DFT results

Compound & System & Functional & Remark & Energy change on adsorption of the intact molecule (negative if bound) [eV] \\
\hline
hexagonal-phase La2O3(0001) hydroxylated to 10.0 OH groups/nm² & MoCl5 adsorbed on a full inhibitor layer of aniline (bound by aniline + OH* → C6H6N* + H2O; 3.3 per nm²), 1.20 nm² of surface per supercell & rev-vdW-DF2//r2SCAN+rVV10 & not checked against measurements; the adsorbed precursor is ionized, so this holds only at about one per cell; the slab has a lower form; the surface has many forms, and lower ones may exist & -0.82 \\
bare TiN(100) slab & bis(ethylcyclopentadienyl)ruthenium adsorbed on a full inhibitor layer of methanesulfonic acid (bound by MeSO3H → CH3SO3* + ½ H2; 5.6 per nm²), less one molecule per cell,, 1.78 nm² of surface per supercell & r2SCAN+rVV10 & not checked against measurements & -0.88 \\
model SiOCH: methylated a-SiO2, 2.8 Si-CH3 nm⁻², 1.4 OH nm⁻² & H2 adsorbed on a full inhibitor layer of butyltrihydroxysilane (bound by Si(nBu)(OH)3 → SiC4H11O3* + H*; 2.8 per nm²), 1.45 nm² of surface per supercell & ωB97M-V//r2SCAN+rVV10 & r2SCAN+rVV10 missed its lab check on layers' densities and losses; one patch of a glass that a learned potential made; the slab may have a lower form & -0.11 \\
clean (110) surface of tungsten & (cyclopentadienyl)tris(dimethylamido)hafnium adsorbed on a full inhibitor layer of butanethiol (bound by BuSH → C4H9S* + ½ H2; 6.1 per nm²), less one molecule per cell,, 1.48 nm² of surface per supercell & r2SCAN+rVV10 & not checked against measurements; the reference layer relaxed to a lower form & -0.64 \\
bare CoSi2(111), ending in a Si-Co-Si trilayer & MoCl5 adsorbed on a full inhibitor layer of aniline (bound by aniline → C6H6N* + H*; 3.6 per nm²), 1.10 nm² cell & r2SCAN+rVV10 & not checked against measurements; the adsorbed precursor is ionized, so this holds only at about one per cell & -1.17 \\
β-Si3N4(0001) with 6.0 Si-H/nm² and 6.0 NH/nm² & tricarbonyl(trimethylenemethane)ruthenium adsorbed, 1.50 nm² of surface per supercell & ωB97M-V//r2SCAN+rVV10 & not checked against measurements & -0.59 \\
Si0.5Ge0.5(100), with OH on each dimer's Si and H on its Ge, on alternate sides of the row & tetrakis(dimethylamido)hafnium adsorbed, 1.22 nm² cell & rev-vdW-DF2//r2SCAN+rVV10 & not checked against measurements; one random arrangement of the alloy & -0.90 \\
clean (0001) surface of ruthenium & hydridodimethylaluminium adsorbed, 1.01 nm² of surface per supercell & r2SCAN+rVV10 & - & -2.99 \\